Calculated properties

We ran r2SCAN on Sr3UN4 (space group P2/c) and found that its calculated bandgap energy is 1.49 eV. We ran r2SCAN on Nb (space group P-1) and found that its average Nb Bader charge is 0.00 e. When the 237Np Mössbauer spectrum of Ca2MnNpO6 (space group R-3) is calculated with r2SCAN, the chemical isomer shift of neptunium with respect to NpAl2 is -56 mm/s. We ran r2SCAN+U on Ba7CuFe6F34 (space group C2/m) and found that its avg. Bader vol. (Ba) is 23.5 Å³, its avg. Bader vol. (Cu) is 9.5 Å³, its avg. Bader vol. (Fe) is 7.2 Å³ and its avg. Bader vol. (F) is 14.7 Å³.